According to r2SCAN ΔSCF on HSE06 geometries, an O atom (bonded to 1 Sn at 1.92 Å, 1 Ga at 1.92 Å and 1 In at 2.07 Å; bonded to the added Sn; 2.3 Å into the amorphous InGa3Zn2O8 from the interface) at Sn on Ga's site with added H (charge +2; 2.3 Å into the amorphous InGa3Zn2O8 from the interface) in a stack of amorphous HfO2 on an amorphous InGa3Zn2O8 substrate (remark: atoms' shifts narrowly missed their lab check; one small model of the interface; includes a wider rearrangement of the stack; atoms move off their sites) has an O 1s XPS peak shift toward higher binding energy from the average position inside the amorphous InGa3Zn2O8 before the defect is introduced of -0.05 eV.

According to r2SCAN ΔSCF, the silicon-lithium pair (Si_Hf–Li_i) in baddeleyite-type HfO2 (charge +1, atom: O with 1 Si at 1.80 Å, 1 Li at 1.99 Å and 2 Hf at 2.30 to 2.34 Å, 1.8 Å from the defect) (remark: such values missed their lab check) has a ΔEB(O 1s) relative to the same site in the perfect lattice of 0.56 eV, an O 1s XPS chemical shift vs. the mean of all oxygen sites in the defect-free crystal of 0.31 eV, an O 1s initial-state CLS vs. the equivalent site in defect-free bulk of 0.45 eV and a final-state contribution to the O 1s core-level shift relative to the same site in the perfect crystal of 0.11 eV.

At the LAK ΔSCF on r2SCAN geometries level, an O atom (neighbours Ga at 1.85 Å (which has 4 O), Zn at 2.00 Å (3 O), In at 2.05 Å (5 O), Zn at 2.42 Å (6 O); 2.78 Å from the defect) at an O vacancy (charge 0; the missing O was bonded to 1 In and 2 Zn; nearest metals Zn at 1.7 Å, Zn at 1.8 Å, In at 1.8 Å, In at 3.2 Å and Ga at 3.5 Å) in amorphous In-Ga-Zn oxide (In:Ga:Zn = 3:1:2) (remark: not checked against measurements; a learned potential made the glass) shows a ΔEB(O 1s) with respect to the pristine-film O average of 0.36 eV.

According to r2SCAN ΔSCF, the germanium-silicon pair (Ge_Y–Si_Y) in C-type Y2O3 (charge -2, on the Y site with 6 O at 2.25 to 2.33 Å, atom: O with 1 Si at 1.65 Å and 2 Y at 2.41 Å, 1.7 Å from the defect) (remark: such values missed their lab check) has an O 1s core-level binding energy shift from the defect-free crystal of -0.02 eV, an initial-state contribution to the O 1s core-level shift relative to the perfect crystal of -0.20 eV and a final-state term of the O 1s CLS (referenced to the defect-free bulk) of 0.18 eV.

At the HSE06 ΔSCF level, an O atom (bonded to 2 Si at 1.64 to 1.65 Å with an angle of 141°; 2.0 Å from the defect's centre; at the Si/SiO2 interface at the channel's lower face) at a Si dangling bond (backed by two Si and one O) with added F (charge 0; 0.2 Å into the amorphous SiO2 from the Si/SiO2 interface at the channel's lower face) in a stack of La-doped HfO2/SiO2 on Si(001) (remark: atoms' shifts narrowly missed their lab check; one small model of the interface) shows a ΔBE of O 1s (reference: mean line inside the a-SiO2 on top of the channel, defect absent) of -1.08 eV.

At the HSE06 ΔSCF level, an O atom (bonded to 1 H at 0.97 Å, 1 Si at 1.68 Å and 1 Al at 2.01 Å; bonded to the added H; 0.5 Å into the amorphous SiO2 from the interface) at an O vacancy with added 2 H (charge +4; 1.4 Å into the amorphous Al2O3 from the interface) in a stack of amorphous Al2O3 on an amorphous SiO2 substrate (remark: atoms' shifts narrowly missed their lab check; one small model of the interface; includes a wider rearrangement of the stack; an unsure alignment; the passivant doesn't stay bonded at the defect) shows an EB(O 1s, with defect) − EB(O 1s, same atom without defect) of 3.86 eV.

According to HSE06 ΔSCF, an O atom (bonded to 1 Al at 1.77 Å and 3 Zr at 2.00 to 2.72 Å; 2.2 Å from the defect's centre; 0.3 Å into the amorphous ZrO2 from the interface) at an O vacancy (charge 0; 0.5 Å into the amorphous Al2O3 from the interface) in a stack of amorphous ZrO2 on amorphous Al2O3 (remark: atoms' shifts narrowly missed their lab check; one small model of the interface) has an EB(O 1s, with defect) − EB(O 1s, same atom without defect) of 0.19 eV.

According to r2SCAN ΔSCF, an O atom (neighbours Zn at 2.00 Å (which has 5 O), Zn at 2.01 Å (4 O), In at 2.03 Å (4 O), Zn at 2.08 Å (4 O)) in amorphous In-Zn oxide (In:Zn = 1:5) (defect-free, quenched sample 6) (remark: not checked against measurements; a learned potential made the glass) has a ΔEB(O 1s) with respect to the pristine-film O average of 0.09 eV.